First-principles data

cyclo[CCHCH2CHCHCHCHCH] surface species on rhodium (100) by rev-vdW-DF2 (remark: this method missed its lab check) => formation energy (against CH4(g) and H2(g)) 6.52 eV